Formula	Case	Method	Remark	Isotropic component of the ¹⁷O hyperfine tensor [MHz]	Oxygen-17 principal hyperfine parameter A of smallest magnitude [MHz]	¹⁷O hyperfine principal value (intermediate in magnitude) [MHz]	Largest-magnitude ¹⁷O A-tensor principal component [MHz]
amorphous InGaZnO4 cooled from the melt at 3 K/ps	O atom (neighbours Ga at 1.90 Å (which has 3 O), Zn at 1.97 Å (4 O), In at 2.19 Å (5 O), In at 2.32 Å (5 O); 2.32 Å from the defect) at an O vacancy (charge +1; the missing O was bonded to 1 In, 1 Ga and 2 Zn; nearest metals Ga at 1.6 Å, In at 2.1 Å, Zn at 2.5 Å, Zn at 2.5 Å and Zn at 3.7 Å)	LAK on r2SCAN geometries	not checked against measurements; a learned potential made the glass; this form is never the stable one in HSE06	-70.4	-59.6	-60.0	-91.7
a-In–Ga–Zn–O with cation ratio In:Ga:Zn = 2:3:1	O atom (neighbours Zn at 1.92 Å (which has 4 O), Ga at 2.12 Å (4 O), In at 2.15 Å (6 O), In at 2.25 Å (6 O); 2.8 Å from the defect) at an O vacancy (charge +1; the missing O was bonded to 1 In and 2 Ga; nearest metals Ga at 1.9 Å, In at 2.6 Å, Ga at 2.8 Å, In at 3.2 Å and Ga at 3.5 Å)	r2SCAN meta-GGA	not checked against measurements; a learned potential made the glass; it may ionize in a larger cell; this form is never the stable one in HSE06	-86.0	-82.0	-82.0	-96.0